compound & system & functional & remark & BDE at 0 K [eV] \\
\hline
gas-phase dissociation Y(OH)(OiPr)2 → Y(OH)(OiPr) + OiPr & - & PBE0-D3(BJ)//ωB97X-D3(BJ) & not checked against measurements & 4.59 \\
Co(CO)$_2$(NO)(NH$_3$) → Co(CO)$_2$(NO) + NH$_3$ (gas phase) & - & CCSD(T)//ωB97X-D3(BJ) & not checked against measurements; some of this molecule's thresholds have a large triples correction & 1.15 \\
the gas-phase dissociation La(iPrCp) → La + iPrCp & - & CCSD(T)//ωB97X-D3(BJ) & not checked against measurements; a ground state's spin is unsure; spin-contaminated; an atom's spin-orbit lowering may be too small & 4.07 \\
gas-phase dissociation MnCp(C2H4)(CO)2 → MnCp(C2H4)(CO) + CO & - & ωB97M-V//ωB97X-D3(BJ) & not checked against measurements; the double hybrid and the other functionals disagree; a ground state's spin is unsure & 1.30 \\
the gas-phase dissociation TiH(NHMe)3 → Ti(NHMe)3 + H & - & CCSD(T)//ωB97X-D3(BJ) & not checked against measurements & 2.88 \\
the gas-phase dissociation BMe2(CH2Ph) → BMe(CH2Ph) + CH3 & - & PBE0-D3(BJ)//ωB97X-D3(BJ) & not checked against measurements & 4.31 \\
gas-phase dissociation SeCl(OtBu) → Se(OtBu) + Cl & - & CCSD(T)//ωB97X-D3(BJ) & not checked against measurements & 2.61 \\
gas-phase dissociation Te(OH)(OtBu) → Te(OH) + OtBu & - & B2GP-PLYP-D3(BJ)//ωB97X-D3(BJ) & not checked against measurements & 2.51 \\
gas-phase dissociation Se(NH2)(NHtBu) → Se(NH2) + NHtBu & - & ωB97M-V//ωB97X-D3(BJ) & not checked against measurements & 2.16 \\
Ni(OH)(hfac)(g) → Ni(OH)(g) + hfac(g) & hfac: hexafluoroacetylacetonato & PBE0-D3(BJ)//ωB97X-D3(BJ) & not checked against measurements & 4.40 \\
gas-phase dissociation SbCl3(PMe3) → SbCl3 + PMe3 & - & ωB97M-V//ωB97X-D3(BJ) & not checked against measurements & 0.56 \\
gas-phase dissociation Cr(C2Me2)(CO)4 → Cr(CO)4 + MeC≡CMe & C2Me2: 2-butyne & r²SCAN-D4//ωB97X-D3(BJ) & not checked against measurements & 2.18 \\
gas-phase dissociation Si(CH2tBu)Cl3 → Si(CH2tBu)Cl2 + Cl & - & CCSD(T)//ωB97X-D3(BJ) & not checked against measurements & 4.75 \\
the gas-phase dissociation Cu(Me-amd)2 → Cu(Me-amd) + Me-amd & Me-amd: N,N'-dimethylacetamidinato & PBE0-D3(BJ)//ωB97X-D3(BJ) & not checked against measurements & 2.93 \\
the gas-phase dissociation Ti(NH2)3(NMe2) → Ti(NH2)2(NMe2) + NH2 & - & CCSD(T)//ωB97X-D3(BJ) & not checked against measurements & 3.86 \\
gas-phase dissociation SiF3(OtBu) → SiF2(OtBu) + F & - & CCSD(T)//ωB97X-D3(BJ) & not checked against measurements & 7.12 \\